crystal	space group	functional	result
zirconium iron antimonide Zr5FeSb2	I4/mcm	r2SCAN meta-GGA	number of electrons in occupied 4d states per Zr atom 3.2; occupied Zr 4d band centre relative to EF -1.67 eV; number of electrons in occupied 3d states per Fe atom 6.6; occupied Fe 3d band centre relative to EF -2.72 eV; number of electrons in occupied 5s states per Sb atom 1.5; occupied Sb 5s band centre relative to EF -10.22 eV
Ca-V-Al compound CaV2Al20	Fd-3m	r2SCAN meta-GGA	number of electrons in occupied 3d states per V atom 4.3; occupied V 3d band centre relative to EF -2.12 eV; number of electrons in occupied 3p states per Al atom 2.1; occupied Al 3p band centre relative to EF -4.27 eV
potassium silver cadmium chloride K2AgCdCl5	Cmc2_1	r2SCAN+rVV10	number of electrons in occupied 3p states per Cl atom 5.7; barycentre of the filled part of the Cl 3p band referenced to the valence band edge Ev -2.52 eV
Ni-Al compound Ni4Al	Imma	r2SCAN meta-GGA	number of electrons in occupied 3d states per Ni atom 8.9; occupied Ni 3d band centre relative to EF -2.07 eV; number of electrons in occupied 3p states per Al atom 2.5; occupied Al 3p band centre relative to EF -4.25 eV
lanthanum gold germanide La5AuGe2	I4/mcm	r2SCAN meta-GGA	number of electrons in occupied 5d states per La atom 2.2; occupied La 5d band centre relative to EF -1.74 eV; number of electrons in occupied 4f states per La atom 0.2; occupied La 4f band centre relative to EF -1.32 eV; number of electrons in occupied 5d states per Au atom 9.5; occupied Au 5d band centre relative to EF -4.79 eV
barium palladium antimonide Ba2Pd6Sb	C2/m	r2SCAN meta-GGA	number of electrons in occupied 5p states per Ba atom 6.0; occupied Ba 5p band centre relative to EF -13.20 eV; number of electrons in occupied 4d states per Pd atom 9.5; occupied Pd 4d band centre relative to EF -2.59 eV; number of electrons in occupied 5s states per Sb atom 1.6; occupied Sb 5s band centre relative to EF -9.95 eV
lanthanum platinum silver germanide La2Pt4AgGe3	P-4m2	r2SCAN meta-GGA	number of electrons in occupied 5d states per La atom 2.0; occupied La 5d band centre relative to EF -2.82 eV; number of electrons in occupied 4f states per La atom 0.2; occupied La 4f band centre relative to EF -2.17 eV; number of electrons in occupied 5d states per Pt atom 9.0; occupied Pt 5d band centre relative to EF -3.61 eV
barium manganese tin selenide BaMnSnSe4	Fdd2	r2SCAN+rVV10	number of electrons in occupied 5p states per Sn atom 2.1; number of electrons in occupied 4p states per Se atom 4.9; barycentre of the filled part of the Se 4p band referenced to the valence band edge Ev -1.98 eV
Ba8Sn2Sb	C2/m	r2SCAN meta-GGA	number of electrons in occupied 5s states per Sb atom 1.8; occupied Sb 5s band centre relative to EF -8.80 eV; number of electrons in occupied 5p states per Sb atom 4.9; occupied Sb 5p band centre relative to EF -2.08 eV
Ba3NiTa2O9	P-3m1	r2SCAN+U	number of electrons in occupied 5p states per Ba atom 5.9; barycentre of the filled part of the Ba 5p band referenced to the valence band edge Ev -10.28 eV; number of electrons in occupied 3d states per Ni atom 8.2; barycentre of the filled part of the Ni 3d band referenced to the valence band edge Ev -2.40 eV; number of electrons in occupied 5d states per Ta atom 2.5; barycentre of the filled part of the Ta 5d band referenced to the valence band edge Ev -3.34 eV
K2ThF6	Immm	r2SCAN meta-GGA	number of electrons in occupied 2p states per F atom 5.6; barycentre of the filled part of the F 2p band referenced to the valence band edge Ev -0.97 eV
Ta-V-W-Mo compound TaV2WMo5	Cmc2_1	r2SCAN meta-GGA	number of electrons in occupied 5d states per Ta atom 4.0; occupied Ta 5d band centre relative to EF -2.18 eV; number of electrons in occupied 3d states per V atom 3.9; occupied V 3d band centre relative to EF -1.61 eV; number of electrons in occupied 5d states per W atom 4.9; occupied W 5d band centre relative to EF -2.55 eV
titanium niobium ruthenium boride TiNb5Ru10B4	P4/m	r2SCAN meta-GGA	number of electrons in occupied 3d states per Ti atom 2.7; occupied Ti 3d band centre relative to EF -2.54 eV; number of electrons in occupied 4d states per Nb atom 4.0; occupied Nb 4d band centre relative to EF -2.97 eV; number of electrons in occupied 4d states per Ru atom 7.2; occupied Ru 4d band centre relative to EF -3.16 eV
AmSbO4	P21/c	r2SCAN meta-GGA	number of electrons in occupied 6d states per Am atom 1.1; barycentre of the filled part of the Am 6d band referenced to the valence band edge Ev -4.69 eV; number of electrons in occupied 5f states per Am atom 6.2; barycentre of the filled part of the Am 5f band referenced to the valence band edge Ev -0.62 eV; number of electrons in occupied 5s states per Sb atom 0.7; barycentre of the filled part of the Sb 5s band referenced to the valence band edge Ev -9.94 eV
C11H14N2O6S	P21	r2SCAN+rVV10	number of electrons in occupied 2p states per N atom 4.0; barycentre of the filled part of the N 2p band referenced to the valence band edge Ev -5.23 eV; number of electrons in occupied 3p states per S atom 1.5; barycentre of the filled part of the S 3p band referenced to the valence band edge Ev -7.27 eV
Zn-In-Al compound Zn12InAl6	R-3m	r2SCAN meta-GGA	number of electrons in occupied 3d states per Zn atom 10; occupied Zn 3d band centre relative to EF -7.86 eV; number of electrons in occupied 5s states per In atom 1.7; occupied In 5s band centre relative to EF -5.48 eV; number of electrons in occupied 5p states per In atom 2.5; occupied In 5p band centre relative to EF -3.46 eV
sodium palladium uranium selenide NaPdUSe3	Cmcm	r2SCAN meta-GGA	number of electrons in occupied 4d states per Pd atom 9.2; barycentre of the filled part of the Pd 4d band referenced to the valence band edge Ev -2.38 eV; number of electrons in occupied 6d states per U atom 2.6; number of electrons in occupied 5f states per U atom 2.9; barycentre of the filled part of the U 5f band referenced to the valence band edge Ev -0.98 eV; number of electrons in occupied 4p states per Se atom 4.4
Nb-W-Mo compound Nb2W3Mo2	R-3m	r2SCAN meta-GGA	number of electrons in occupied 4d states per Nb atom 4.2; occupied Nb 4d band centre relative to EF -2.47 eV; number of electrons in occupied 5d states per W atom 4.9; occupied W 5d band centre relative to EF -2.60 eV; number of electrons in occupied 4d states per Mo atom 5.2; occupied Mo 4d band centre relative to EF -2.50 eV
thallium indium fluoride Tl3InF4	Pmn2_1	r2SCAN+rVV10	number of electrons in occupied 6s states per Tl atom 1.7; barycentre of the filled part of the Tl 6s band referenced to the valence band edge Ev -4.28 eV; number of electrons in occupied 6p states per Tl atom 0.7; barycentre of the filled part of the Tl 6p band referenced to the valence band edge Ev -4.30 eV; number of electrons in occupied 5s states per In atom 1.3; barycentre of the filled part of the In 5s band referenced to the valence band edge Ev -2.50 eV
TaSbO5	C2/c	r2SCAN meta-GGA	number of electrons in occupied 2p states per O atom 5.0; barycentre of the filled part of the O 2p band referenced to the valence band edge Ev -2.92 eV
iron iridium aluminum silicide Fe4Ir2AlSi	P-4m2	r2SCAN meta-GGA	number of electrons in occupied 3p states per Si atom 3.1; occupied Si 3p band centre relative to EF -5.06 eV
AuTl2SbBr6	P1	r2SCAN+rVV10	number of electrons in occupied 6s states per Tl atom 2.0; barycentre of the filled part of the Tl 6s band referenced to the valence band edge Ev -4.10 eV; number of electrons in occupied 6p states per Tl atom 0.8; number of electrons in occupied 5d states per Au atom 9.6; barycentre of the filled part of the Au 5d band referenced to the valence band edge Ev -2.80 eV; number of electrons in occupied 5s states per Sb atom 2.0
yttrium bismuth telluride Y5Bi4Te	I4/m	r2SCAN+rVV10	number of electrons in occupied 4d states per Y atom 2.0; number of electrons in occupied 6s states per Bi atom 1.6; occupied Bi 6s band centre relative to EF -11.33 eV; number of electrons in occupied 6p states per Bi atom 3.9; occupied Bi 6p band centre relative to EF -2.78 eV; number of electrons in occupied 5s states per Te atom 1.7
C6H4Cl2O2S	P2_1/c	r2SCAN+rVV10	number of electrons in occupied 2p states per C atom 2.5; barycentre of the filled part of the C 2p band referenced to the valence band edge Ev -5.86 eV; number of electrons in occupied 1s states per H atom 0.7; barycentre of the filled part of the H 1s band referenced to the valence band edge Ev -6.03 eV; number of electrons in occupied 2p states per O atom 4.3; barycentre of the filled part of the O 2p band referenced to the valence band edge Ev -5.30 eV